Compound, Symmetry, System, Method, Remark, Result
magnesium orthogermanate, "P-3m1, no. 164", -, PBEsol+D3, doubtful: it includes the strain energy of another functional's geometry, formation energy -2.40 eV/atom
C4H5N3O2, P1, "+2% uniaxial strain along [010], other dimensions held", HSE06+D3, -, computed band gap 3.41 eV